Computed values

At the HSEsol level, TaZn7 [Fm-3m] (-1.5% uniaxial strain along [111]) shows a theoretical E_gap of 0.00 eV.

According to MS-PBEl, V6WRu [P4/mmm] has a theoretical E_gap of 0.00 eV.

According to GGA-PBEsol, Lu3C2 [No. 164] has an elastic stiffness coefficient c33 of 80.49 GPa, an elastic stiffness coefficient c44 of 14.56 GPa and a polycrystalline Poisson's ratio ν (Hill average) of 0.258.

At the SevenNet-0 (machine-learned potential) level, MnP-type palladium monogermanide (biaxially strained by -3.6% in the (001) plane) shows a strain energy E_s of 10.43 meV per atom and an average of the two in-plane principal stresses (tension taken as positive) of -2.688 GPa.

According to r²SCAN, CrPt5 [Cmmm] (remark: doubtful: it includes the strain energy of another functional's geometry) has a formation energy of -0.23 eV/atom.

According to SCAN+rVV10, C2N2Se [No. 64] (under 6 GPa pressure) has a theoretical direct band gap of 3.038 eV.

At the rigid-ion Morse (force field) level, Zn2SnSiO6 [No. 146] shows a lowest zone-center optical phonon frequency (negative if imaginary) of 134.8 cm⁻¹.

According to rVV10, C2H2BClF3N [No. 2] (remark: without LO-TO splitting) has a top zone-centre optical mode of 3068 cm⁻¹.